DFT results

When a neutral Ag antisite on the Au site in Ag1 Au1 S4 (space group P2/c) (supercell of 24 atoms) is calculated with HSE, the calculated HOMO-LUMO gap is 0.473 eV. When Au substituting for Mg in MgC2 (space group P42/mnm) (12.5% Au) is calculated with HSE, the calculated HOMO-LUMO gap is 0.983 eV, the net spin magnetic moment per cell is 1 Bohr magnetons and the highest spin magnetic moment among all atomic sites is 0.391 Bohr magnetons. When a Cd-for-Ga substitution in Al4 As3 Ga1 P2 (space group R3m) (1/4 substitution) is calculated with HSE, the calculated HOMO-LUMO gap is 0.000 eV. When Mg6 O8 V1 Zn1 (space group P4/mmm) is calculated with HSEsol, the calculated HOMO-LUMO gap is 1.558 eV and the highest spin magnetic moment among all atomic sites is 2.372 Bohr magnetons. When a neutral Li interstitial in Pb4S3Se (space group P-1) (32-atom cell) is calculated with GGA-PBEsol, the calculated HOMO-LUMO gap is 0.000 eV. When neutral interstitial P in Al3 Ga2 In3 P8 (space group Pm) (supercell of 32 atoms) is calculated with DD-r²SCANH, the calculated HOMO-LUMO gap is 0.000 eV. When a S-for-F substitution (3-fold site) in Cd2 F5 K1 (space group Immm) (1/20 substitution) is calculated with PBEsol0, the calculated HOMO-LUMO gap is 2.703 eV, the net spin magnetic moment per cell is 1 Bohr magnetons and the highest spin magnetic moment among all atomic sites is 0.640 Bohr magnetons. We ran GGA-PBEsol on Mn substituting for Fe in SrRuFeO6 (space group P312) (1 in 6) (remark: doubtful) and found that its calculated HOMO-LUMO gap is 0.000 eV. We ran HSE on the neutral Al vacancy (next to 4 Sb) in Al3 As2 Ga5 Sb6 (space group Pm) (supercell of 32 atoms) and found that its calculated HOMO-LUMO gap is 0.000 eV. When a Fe-for-Ni substitution in wolframite-type NiMoO4 (1/4 substitution) is calculated with HISS (remark: not the ground state), the calculated HOMO-LUMO gap is 1.806 eV, the net spin magnetic moment per cell is 10 Bohr magnetons and the highest spin magnetic moment among all atomic sites is 3.497 Bohr magnetons. When a P-for-O substitution (site 1 of 2) in Fe1 Ni2 O6 Ta1 (space group R3) (1/24 substitution) is calculated with HSE, the calculated HOMO-LUMO gap is 1.513 eV, the net spin magnetic moment per cell is 19 Bohr magnetons and the highest spin magnetic moment among all atomic sites is 4.111 Bohr magnetons. We ran r²SCAN+rVV10 on Cr5Al (space group Cmmm) (remark: doubtful) and found that its calculated HOMO-LUMO gap is 0.000 eV.